Computed values

formula & case & functional & remark & atomic spin population (Voronoi partitioning) [electrons] & N$_s$↑ − N$_s$↓ in the atom's PAW sphere [electrons] & integrated p spin density inside the atomic PAW sphere [electrons] & d-orbital spin population in the atom's PAW sphere [electrons] \\
\hline
c-silicon & lattice vacancy (V$_{\mathrm{Si}}$), charge -1, spin 1/2, about C2v symmetry, nucleus: Si with 4 Si at 2.36 to 2.37 Å, 6.12 Å from the atom with the most spin, mean of 2 alike & DFT-HSE06 & not the lowest state that a search found; the ground state is unsure & 0.014 & 0.001 & 0.005 & 0.001 \\